Calculated properties

Calculations on K2ZnNp3O12 (C2/m, No. 12) with DFT (r2SCAN) yield an enthalpy of formation of -2.54 eV/atom.
Calculations on Na2SnS2F2 (C2/m) with DFT (r2SCAN) yield an enthalpy of formation of -1.87 eV/atom.
Calculations on BaGaPaO5 (C2/c, No. 15) with DFT (r2SCAN) yield an enthalpy of formation of -3.17 eV/atom.
With r2SCAN+rVV10, we obtain for K2CaSnTe4 (I-42m, No. 121) an enthalpy of formation of -1.08 eV/atom.
Calculations on Ca3BiI3 (Pm-3m, No. 221) with r2SCAN+rVV10 yield an enthalpy of formation of -1.59 eV/atom.
Calculations on KPtGe2 (Cmcm, No. 63) with DFT (r2SCAN) yield an enthalpy of formation of -0.39 eV/atom.
With DFT (r2SCAN), we obtain for WIr2Al8 (Immm, No. 71) an enthalpy of formation of -0.58 eV/atom.
With DFT (r2SCAN), we obtain for ZrTi3Zn8 (P3m1, No. 156) an enthalpy of formation of -0.31 eV/atom.
Calculations on TiV2Pt (Ama2, No. 40) with DFT (r2SCAN) yield an enthalpy of formation of -0.57 eV/atom.
Calculations on Y2FeNiSi4 (Amm2, No. 38) with DFT (r2SCAN) yield an enthalpy of formation of -0.70 eV/atom.
Calculations on Hf6NiSn2 (P-62m) with DFT (r2SCAN) yield an enthalpy of formation of -0.41 eV/atom.
Calculations on Hf3VP4 (P3m1, No. 156) with DFT (r2SCAN) yield an enthalpy of formation of -1.27 eV/atom.